- Co2UO6 (P-31m): r2SCAN+U modulus of rigidity (G) 95 GPa, modulus of elasticity 252 GPa
- Mn3Ga (No. 221): r²SCAN modulus of rigidity (G) 49 GPa, modulus of elasticity 119 GPa
- Th(PO4)I (No. 63): r2SCAN+rVV10 modulus of rigidity (G) 34 GPa, modulus of elasticity 92 GPa
- Sr2InTaO6 (No. 12): r²SCAN modulus of rigidity (G) 71.9 GPa, modulus of elasticity 188 GPa